Calculated properties

Formula & Space group & Functional & Remark & Result \\
\hline
dititanium oxide (10$\bar{1}$0)/phosphorus pentoxide (100) & - & r2SCAN+rVV10 & this method failed a lab check: work of separation & work of separation 2.64 J/m² \\
Co$_{3}$Si$_{6}$H & P$\bar{3}$m1 & r²SCAN & - & density 4.83 g/cm³; energy above competing phases 75 meV/atom; cohesive energy 4.74 eV/atom; states at Fermi level 0.26 per eV per atom \\
OsZrB & I4$_{1}$md & r²SCAN & - & volume 15 Å³/atom \\
tantalum disulfide (0001)/platinum(111), coincidence cell 2 & - & r2SCAN+rVV10 & - & work of separation 1.62 J/m²; shortest distance across 2.35 Å; contact potential 0.182 eV \\
barium sulfide (100)/rubidium iodide (100) & - & r2SCAN+rVV10 & - & work of separation 0.230 J/m²; shortest distance across 3.42 Å; interface dipole -0.134 eV \\
strontium titanate (110)/strontium orthovanadate (01$\bar{1}$2) & - & r2SCAN+rVV10 & - & work of separation 1.31 J/m²; shortest distance across 2.27 Å; interface dipole 0.902 eV \\
Pm-3m Ti3AlN(110) on Pm-3m BaSnO3(110), fit 2 & - & r2SCAN+rVV10 & - & shortest distance across 1.87 Å; interface dipole -0.741 eV \\
ThPa3Hf2Si2N4 & I-4m2 & r²SCAN & - & bulk modulus 195 GPa \\
GaN/Al0.75Ga0.25N on Al0.5Ga0.5N(10−10) & - & HSE06 + spin-orbit coupling & this method failed a lab check: barrier for holes & hole barrier from the first layer into the second 0.674 eV \\
Be$_{2}$CaN$_{2}$ & I4/mcm & GGA-PBEsol & - & shear modulus 67 GPa; Young's modulus 168 GPa \\
molybdenum(100)/sodium chloride (100) contact & - & r2SCAN+rVV10 with HSE06 band edges & this method failed a lab check: a barrier's change between two metals on one substrate & electron barrier 1.06 eV; hole barrier 5.63 eV \\
cuprous oxide (110)/lanthanum hafnate (110) stack & - & r2SCAN+rVV10 with HSE06 band edges & - & valence offset (film less substrate) 2.84 eV; conduction offset (film less substrate) -1.11 eV \\
monoclinic hafnium oxide (11$\bar{1}$)/HgCdTe$_{2}$(001) [zincblende (100)] stack & - & r2SCAN+rVV10 with HSE06 band edges & - & valence offset (film less substrate) -2.93 eV; conduction offset (film less substrate) 2.31 eV \\
GaAsSb (Sb fraction 0.9375)/InAlAs (In fraction 0.125) heterostructure, coherently strained to (110)-oriented Al$_{0.375}$Ga$_{0.625}$As$_{0.5625}$Sb$_{0.4375}$ & - & HSE06 + spin-orbit coupling & - & electron barrier from the first layer into the second 0.159 eV; hole barrier from the first layer into the second 1.30 eV; computed first layer's gap 0.384 eV; computed second layer's gap 1.84 eV \\
tetragonal yttrium disilicide (001)/titanium dioxide (112) (I4$_{1}$/amd) & - & r2SCAN+rVV10 & this method failed a lab check: work of separation & work of separation 0.941 J/m² \\
In0.3125Ga0.6875As/In0.5Al0.5As on In0.25Ga0.75As(001) & - & HSE06 + spin-orbit coupling & - & electron barrier from the first layer into the second 0.446 eV; hole barrier from the first layer into the second 0.237 eV; computed first layer's gap 0.809 eV; computed second layer's gap 1.49 eV \\
In$_{0.5625}$Al$_{0.0625}$Ga$_{0.375}$As/In$_{0.5625}$Al$_{0.3125}$Ga$_{0.125}$As heterostructure, coherently strained to (001)-oriented InP & - & HSE06 + spin-orbit coupling & - & electron barrier from the first layer into the second 0.248 eV; hole barrier from the first layer into the second 0.130 eV; computed first layer's gap 0.691 eV; computed second layer's gap 1.07 eV \\
SRO(010)/rhombohedral lanthanum aluminate (01$\bar{1}$2) & - & r2SCAN+rVV10 & - & shortest distance across 1.89 Å \\
Ga$_{3}$Zr & I4/mmm & r²SCAN & - & bulk modulus 109 GPa \\
hexagonal cadmium sulfide (0001)A/rhombohedral alumina(0001) stack & - & r2SCAN+rVV10 with HSE06 band edges & - & valence offset (film less substrate) 1.34 eV; conduction offset (film less substrate) -4.67 eV \\
gold(111)/beryllium sulfide (100), coincidence cell 2 & - & r2SCAN+rVV10 & - & shortest distance across 2.38 Å; interface dipole 0.120 eV \\
KY4CoNi2C9 & Pmn21 & GGA-PBEsol & - & density 4.74 g/cm³; energy above competing phases 102 meV/atom; states at Fermi level 0.28 per eV per atom \\
In$_{0.1875}$Ga$_{0.8125}$As$_{0.25}$Sb$_{0.75}$/In$_{0.5}$Al$_{0.5}$As$_{0.9375}$Sb$_{0.0625}$ heterostructure, coherently strained to (001)-oriented GaSb & - & HSE06 + spin-orbit coupling & - & electron barrier from the first layer into the second 0.0283 eV; hole barrier from the first layer into the second 0.543 eV; computed first layer's gap 0.313 eV; computed second layer's gap 0.884 eV \\
amorphous Al0.5Ti0.5O1.07N0.46 on GaN & - & dielectric-dependent PBE0 & a learned potential made the glass & computed insulator gap 4.10 eV \\